Calculated properties

r²SCAN gives Cu3Ag (C2/m) a reflectance (450 nm) of 59 %, a reflectance (550 nm) of 67 %, a reflectance (633 nm) of 75 % and a reflectance (650 nm) of 77 %. r²SCAN gives ReGa3 (P42/mnm) a reflectance (450 nm) of 38 %, a reflectance (550 nm) of 37 %, a reflectance (633 nm) of 40 % and a reflectance (650 nm) of 41 %. r²SCAN gives Sr2InGa (P4/mmm) a reflectance (450 nm) of 63 %, a reflectance (550 nm) of 51 %, a reflectance (633 nm) of 62 % and a reflectance (650 nm) of 63 %. r²SCAN predicts that Sr2Pt3CuGe4 (P-4m2) has a reflectance (450 nm) of 47 %, a reflectance (550 nm) of 58 %, a reflectance (633 nm) of 65 % and a reflectance (650 nm) of 65 %. r²SCAN gives Zr4In2N (I41/amd) a reflectance (450 nm) of 49 %, a reflectance (550 nm) of 54 %, a reflectance (633 nm) of 53 % and a reflectance (650 nm) of 52 %. r²SCAN gives Hf₆NS (#148) a reflectance (450 nm) of 48 %, a reflectance (550 nm) of 51 %, a reflectance (633 nm) of 50 % and a reflectance (650 nm) of 51 %. r²SCAN+rVV10 predicts that Hg₄ZnTe₅ (#160) has a reflectance (450 nm) of 33 %, a reflectance (550 nm) of 38 %, a reflectance (633 nm) of 39 % and a reflectance (650 nm) of 39 %. r²SCAN gives CuAu₇Ga₂Sb₂ (#139) a reflectance (450 nm) of 68 %, a reflectance (550 nm) of 78 %, a reflectance (633 nm) of 80 % and a reflectance (650 nm) of 79 %. r²SCAN predicts that A15 Zr₃Sn has a reflectance (450 nm) of 47 %, a reflectance (550 nm) of 55 %, a reflectance (633 nm) of 58 % and a reflectance (650 nm) of 59 %. r²SCAN predicts that Y₂Pd₄InAl (#164) has a reflectance (450 nm) of 37 %, a reflectance (550 nm) of 44 %, a reflectance (633 nm) of 66 % and a reflectance (650 nm) of 68 %. r²SCAN gives Pd3Cu2Al (Cmmm) a reflectance (450 nm) of 51 %, a reflectance (550 nm) of 59 %, a reflectance (633 nm) of 64 % and a reflectance (650 nm) of 65 %. r²SCAN predicts that YAgAl4Ge2 (R-3m) has a reflectance (450 nm) of 52 %, a reflectance (550 nm) of 54 %, a reflectance (633 nm) of 49 % and a reflectance (650 nm) of 49 %. r²SCAN gives VW₂Mo₂ (#166) a reflectance (450 nm) of 56 %, a reflectance (550 nm) of 56 %, a reflectance (633 nm) of 58 % and a reflectance (650 nm) of 59 %. r²SCAN gives U₂Ga₃Al (#194) a reflectance (450 nm) of 54 %, a reflectance (550 nm) of 60 %, a reflectance (633 nm) of 57 % and a reflectance (650 nm) of 56 %. r²SCAN gives Ni₂RuCu (#123) a reflectance (450 nm) of 68 %, a reflectance (550 nm) of 75 %, a reflectance (633 nm) of 76 % and a reflectance (650 nm) of 76 %. r²SCAN predicts that CuAu₂Zn (#119) has a reflectance (450 nm) of 47 %, a reflectance (550 nm) of 69 %, a reflectance (633 nm) of 85 % and a reflectance (650 nm) of 87 %.